{"formula": "CdHg2Zn2Te5", "sg": "#1", "xc": "HSE06 hybrid DFT", "calculated max. energy gap near EF [eV]": 0.882, "calculated HOMO-LUMO energy gap ΔEHL [eV]": 0.882}